Simulation summary

| Formula | Space group | Theory | Result |
|---|---|---|---|
| La₃PtCu | P1̄, #2 | DFT (r2SCAN) | bulk resistivity times mean free path along the axis where the product is largest 43.3 ×10⁻¹⁶ Ω m²; transport spin polarisation 18 % |
| La₃Mg₇Ga₄ | C2/m, #12 | DFT (r2SCAN) | bulk resistivity times mean free path along the axis where the product is largest 50.4 ×10⁻¹⁶ Ω m² |
| CaAgAu | C2/m | DFT (r2SCAN) | bulk resistivity times mean free path along the axis where the product is largest 23.2 ×10⁻¹⁶ Ω m² |
| Sc₃MgRu₄ | R3̄m, #166 | DFT (r2SCAN) | bulk resistivity times mean free path along the axis where the product is largest 11.4 ×10⁻¹⁶ Ω m² |
| HfZr3C3N | R3m | DFT (r2SCAN) | bulk resistivity times mean free path along the axis where the product is largest 34.9 ×10⁻¹⁶ Ω m² |
| Mg₆Ni₂Rh | Immm, #71 | DFT (r2SCAN) | bulk resistivity times mean free path along the axis where the product is largest 21.4 ×10⁻¹⁶ Ω m² |
| MnFe₆P₄ | P6̄m2, #187 | DFT (r2SCAN) | bulk resistivity times mean free path along the axis where the product is largest 24.9 ×10⁻¹⁶ Ω m²; transport spin polarisation 51 % |
| LaPt₆B₂ | P6/mmm, #191 | DFT (r2SCAN) | bulk resistivity times mean free path along the axis where the product is largest 16.0 ×10⁻¹⁶ Ω m² |
| ScTiAl2 | P4/mmm | DFT (r2SCAN) | bulk resistivity times mean free path along the axis where the product is largest 12.1 ×10⁻¹⁶ Ω m²; transport spin polarisation 4 % |
| NiSiAsP2 | Cm | DFT (r2SCAN) | bulk resistivity times mean free path along the axis where the product is largest 22.8 ×10⁻¹⁶ Ω m² |
| Y6Pd2O | P21/c | DFT (r2SCAN) | bulk resistivity times mean free path along the axis where the product is largest 38.3 ×10⁻¹⁶ Ω m²; transport spin polarisation -11 % |
| Y₅Ni₂Zn | I4/mcm, #140 | DFT (r2SCAN) | bulk resistivity times mean free path along the axis where the product is largest 27.9 ×10⁻¹⁶ Ω m²; transport spin polarisation -5 % |